- rhombohedral SnCdSe2 (space group R-3m, rhombohedral), on the lattice of PbSnSe2: DFT (PBE) avg. NN distance r_NN 3.039 Å, average of the 6 shortest interatomic distances from the Cd site 3.007 Å
- In3BN4 (space group Pm): DFT (PBE) (remark: doubtful: the gap is so narrow that the bands may be inverted) conduction-band effective mass 0.07 m0
- monoclinic Sc3LiNa2S6 (space group P2/m, monoclinic): DFT (PBE) enthalpy of formation -1.57 eV per atom
- hcp Fe (space group P63/mmc), +1.5% biaxial strain in the (0001) plane: optB88-vdW (remark: without LO-TO splitting) ω_max(Γ) 380 cm^-1